DFT results

1. TaCo2 (Fd-3m), In substituting for Co, 1 in 16: HSEsol (remark: doubtful: the cell isn't fully relaxed) density of states within about 0.4 eV of the Fermi energy 0.521 states/eV per atom, spin polarization near the Fermi level 10.23 %, net spin magnetisation per cell 35.04 μ_B, highest spin magnetic moment among all atomic sites 2.254 μ_B